Compound	Space group	System	Method	Result
InAu2Al2P5	C2221, #20	-	r2SCAN meta-GGA	density of electronic states g(E) within roughly 0.4 eV on either side of the Fermi level 0.380 states/eV per atom
TaNbCo4	P-3m1, #164	-	r2SCAN meta-GGA	density of electronic states g(E) within roughly 0.4 eV on either side of the Fermi level 1.202 states/eV per atom; near-EF spin polarization -15.92 %; Voigt–Reuss–Hill shear modulus 51.43 GPa; C11 272.8 GPa; C12 181.6 GPa; C13 121.5 GPa
Pd9Ni2Au	P4/mmm, #123	at 9 GPa	DFT (PBEsol)	density of electronic states g(E) within roughly 0.4 eV on either side of the Fermi level 1.452 states/eV per atom; near-EF spin polarization -30.38 %; maximum local spin moment 0.794 μ_B; magnetocrystalline anisotropy energy E_MCA (positive favors an easy axis) 0.001 meV atom⁻¹; E_MCA/V (easy axis positive) 0.016 MJ/m³; orbital magnetic moment μL of the most magnetic species 0.097 μ_B
Co2Ni3PtSn6	Pm, #6	-	DFT (PBEsol)	density of electronic states g(E) within roughly 0.4 eV on either side of the Fermi level 0.422 states/eV per atom
V2Zr2Se7Te	Pm, #6	on the lattice of Hf2Zr2Se7Te	vdW-DF	density of electronic states g(E) within roughly 0.4 eV on either side of the Fermi level 0.622 states/eV per atom; near-EF spin polarization 73.28 %; maximum local spin moment 1.594 μ_B
ScV2B6	P6/mmm, #191	P6/mmm order with 42% unlike pairs	HSEsol	density of electronic states g(E) within roughly 0.4 eV on either side of the Fermi level 0.223 states/eV per atom
BaCu3O4	Pm-3n, #223	-	LAK	density of electronic states g(E) within roughly 0.4 eV on either side of the Fermi level 0.474 states/eV per atom
NbVS2Se2	P-3m1, #164	spins ferromagnetic	r²SCAN+rVV10	density of electronic states g(E) within roughly 0.4 eV on either side of the Fermi level 0.545 states/eV per atom; near-EF spin polarization 40.54 %; maximum local spin moment 1.309 μ_B